Simulation summary

orthorhombic CdZn₃O₄ (Amm2) by r2SCAN => hole effective mass (harmonic mean over directions) 0.412 m_0
orthorhombic GeSi₁₅ (Amm2) by PBEsol => hole effective mass (harmonic mean over directions) 0.210 m_0
monoclinic HfZrCl₈ (P2), +0.75% biaxial strain in the (001) plane by GLLB-SC (remark: doubtful) => hole effective mass (harmonic mean over directions) 2.046 m_0
Bi5SbTe9, sheet, +1% biaxial strain in its plane by r2SCAN+rVV10 => hole effective mass (harmonic mean over directions) 0.851 m_0